Calculated properties

With PBE+D3(BJ), we obtain for In2Te3 (space group C2/m) a minimum distance from In to any other atom of 2.883 Å.